Formula, Symmetry, System, Method, Result
hexagonal NiCo₂SiGe, "P6̄m2, hexagonal", -, PBEsol, product of resistivity and electron mean free path in the ab plane 9.524 10⁻¹⁶ Ω m²; ρ_0λ along c 15.95 10⁻¹⁶ Ω m²; Poisson's ratio (Voigt–Reuss–Hill average) 0.325; longitudinal sound velocity v_l (polycrystalline) 6.373 km s⁻¹; S-wave velocity of the polycrystalline material 3.245 km s⁻¹; Debye characteristic temperature from elastic data 473.7 K
Ga3TeSe2, Cm, -0.5% biaxial strain in the (001) plane, r²SCAN+D3(BJ), longest Te–neighbour distance in the first coordination sphere 2.654 angstrom; strain perpendicular to the (001) plane 0.163 %